First-principles data

[HSE06-D3(BJ)//r2SCAN+rVV10] AlN(0001) under H coverage, neutral P atom on N's site, 3/4 of top-layer atoms capped by H, 1.00 nm² supercell (remark: r2SCAN+rVV10 missed its lab check): segregation energy from the sixth atomic layer to the fourth atomic layer (negative if favourable) = -0.49 eV